1. Ga2AlBAs4 in Cm, (010) surface, 5.7 Å film: HISS theoretical smallest direct gap 0.906 eV
2. AgPS in Pnma, Te substituting for S, 1 in 8: BEEF-vdW (remark: doubtful: it includes the strain energy of another functional's geometry) substitution energy E_sub 0.82 eV
3. La7YHf6 in Amm2: MS0 V/N 28.6 Å³ per atom
4. MgSbSe2I in C2/m, (100) surface, 13.2 Å film: HSEsol ionization energy 5.96 eV
5. Nb5Al in Cmmm, (010) surface, 6.8 Å film: rev-vdW-DF2 work function φ 4.99 eV
6. (010)-oriented monoclinic Ga4N2PAs surface in Cm, film thickness 8.8 Å: HSE06 theoretical bandgap 1.00 eV
7. Mg2NiIn8 in P4/mmm, neutral B interstitial, 33-atom cell, from the pure elements: PET-OMat-S (machine-learned potential) defect formation energy 1.63 eV
8. InMnGaF6 in P312, neutral Li interstitial, 27-atom cell, from the pure elements: PBEsol defect formation energy -0.66 eV